First-principles data

formula	space group	system	method	minimum interatomic distance r_min for Rh-Rh pairs [Å]	minimum interatomic distance r_min for Rh-Cu pairs [Å]	minimum interatomic distance r_min for Rh-Al pairs [Å]	minimum interatomic distance r_min for Cu-Cu pairs [Å]	minimum interatomic distance r_min for Cu-Al pairs [Å]	minimum interatomic distance r_min for Al-Al pairs [Å]
copper dialuminide	I4/mcm	randomly distributed substitutional Rh on Cu sites, c = 2.9/100 per lattice site, or 9% relative to Cu sites only	DFT (PBEsol)	2.66	2.46	2.50	2.31	2.52	2.69